DFT results

Within binary-encounter-Bethe (BEB) theory on Hartree-Fock orbitals with an ωB97M-V threshold, gaseous In(allyl)3 (name: tris(allyl)indium) (remark: not checked against measurements) is found to have a total electron ionization cross section at 50 eV of 25.4 Å², a total electron ionization cross section at 70 eV of 26.8 Å², a total electron ionization cross section at 100 eV of 26.0 Å², a total electron ionization cross section at 200 eV of 20.6 Å², a total electron ionization cross section at 500 eV of 12.1 Å² and a total electron ionization cross section at 1000 eV of 7.40 Å².
HI on the Ni/Si-terminated NiSi(010) surface (b < a < c setting) was studied in rev-vdW-DF2, where its adsorption-induced change in zero-point energy equals 0.03 eV, its q_ads (Bader) equals 0.05 e, its work-function difference between the surface with and without the adsorbate, one adsorbate per 1.16 nm² equals -0.41 eV and its maximum harmonic vibrational wavenumber of the adsorbate equals 1991 cm-1.
Within r²SCAN-D4//ωB97X-D3(BJ), the gas-phase dissociative ionization e⁻ + LaCl3(SMe2) → LaCl3⁺ + Me2S + 2 e⁻ (remark: not checked against measurements) is found to have an Eth (thermochemical, 0 K) of 10.94 eV.
Mo(CH3C(O)CC(CH3)O)* → Mo* + CH3C(O)CC(CH3)O* on Mo(110) was studied in RPBE//rev-vdW-DF2, where its energy barrier for the surface reaction from the adsorbed initial state equals 0.62 eV.
Within RPBE, Co substituting for Al at the Σ3 (111)[1-10] symmetric tilt grain boundary in RhAl with the CsCl structure (A = 0.61 nm² per solute) (remark: not checked against measurements; the fracture surfaces are metastable) is found to have a Rice-Wang strengthening energy per solute atom (positive = strengthening, negative = embrittling), solute in its most stable site on either fracture surface of 0.01 eV.
A substitutional Mg impurity in diamond cubic elemental silicon (Fd-3m, #227) (charge state -2, free-carrier scattering neglected, defect concentration 1 × 10²⁰ cm⁻³) was studied in HSE06 (partly with r²SCAN force constants) + T-matrix and Boltzmann transport (remark: the same calculation in r2SCAN missed its lab check on dopants that give free carriers), where its lattice contribution to thermal conductivity at 300 K including boundary scattering with Lb = 20 nm equals 13.2 W m⁻¹ K⁻¹, its lattice contribution to thermal conductivity at 300 K including boundary scattering with Lb = 100 nm equals 25.9 W m⁻¹ K⁻¹ and its lattice contribution to thermal conductivity at 300 K including boundary scattering with Lb = 1000 nm equals 44.8 W m⁻¹ K⁻¹.
An In atom (bonded to 5 O; to 6 O without the defect; 2.49 Å from the defect) at an O vacancy holding one H (charge +1; as H on metal; the missing O was bonded to 3 In; nearest metals In at 2.1 Å, In at 2.3 Å, In at 2.5 Å, In at 3.1 Å and In at 3.2 Å) in amorphous In-Zn oxide (In:Zn = 5:1) was studied in DFT-r2SCAN (remark: not checked against measurements; a learned potential made the glass; without the cell's charged background, about 0.2 eV higher per unit of positive charge; with the core hole its sign may differ), where its In 1s XPS binding energy shift (initial-state approximation) referenced to the mean of all In sites in the defect-free film equals -0.06 eV and its change in the atom's initial-state In 1s binding energy on introducing the defect equals 0.41 eV.
a substrate-free ZrO2 film with a thickness of 6 cation layers, cut parallel to the (100) plane of the polar Pca21 crystal (c-axis polarization, 1 HCl added to each side of the slab, in-plane cell area 26 Å²) was studied in r²SCAN+rVV10 (remark: not checked against measurements; sensitive to the arrangement of H; the k-mesh can miss a band edge), where its VBM depth below the mean vacuum level of the two faces equals 7.82 eV, its mean electron affinity of the two faces equals 3.94 eV and its calculated E_gap (counting any surface states) equals 3.88 eV.
Within LAK ΔSCF on r²SCAN geometries, an O atom (neighbours In at 2.06 Å (which has 4 O), In at 2.16 Å (5 O), Zn at 2.16 Å (4 O), In at 2.34 Å (6 O); 2.42 Å from the defect) at an O vacancy (charge +2; the missing O was bonded to 2 In and 2 Zn; nearest metals Zn at 1.9 Å, Zn at 2.3 Å, In at 2.3 Å, In at 3.0 Å and Zn at 3.3 Å) in low-density amorphous InGaZnO4 (4.75 g/cm³) (remark: not checked against measurements; a learned potential made the glass; the structure isn't a minimum in HSE06; includes a lasting rearrangement of the glass; without the cell's charged background, about 0.2 eV higher per unit of positive charge) is found to have an O 1s chemical shift in binding energy, referenced to the average of all O sites in the defect-free film of -0.06 eV.
Within PBE0-D3(BJ)/SMD//B3LYP-D4 with 12 explicit outer waters, the aqueous equilibrium [Sc(H2O)7]³⁺ ⇌ [Sc(OH)(H2O)5]²⁺ + H2O + H⁺ (remark: the same calculation in ωB97M-V/SMD missed its lab check; the method's mean absolute error on like measurements is 2.2 log units) is found to have a pKa (25 °C) of -0.9.
Within r²SCAN+rVV10, rock-salt BaO (stress-free, space group Fm-3m, pseudocubic axes a ≤ b ≤ c) is found to have a length of lattice vector a of 5.521 angstrom, a unit-cell dimension b of 5.521 angstrom, a unit-cell edge length c of 5.521 angstrom and a volume per formula unit of 42.08 Å³.
Within B2GP-PLYP-D3(BJ)//ωB97X-D3(BJ), the gas-phase dissociative electron attachment e⁻ + BCl2(NHMe) → BCl2⁻ + NHMe (remark: not checked against measurements) is found to have an Eth (thermochemical, 0 K) of 4.34 eV.